| Compound | System | Theory | Remark | r(F-N) at the TS, bond broken [angstrom] | Lower bound on the imaginary frequency of the transition state [cm-1] |
|---|---|---|---|---|---|
| bare NiO(100) | etch step NF3(g) → F (on 1 Ni) + NF2 (on 1 Ni) (NF3 breaking its N-F bond), 1.38 nm² cell | r2SCAN+rVV10 | no Hubbard U | 1.66 | 599 |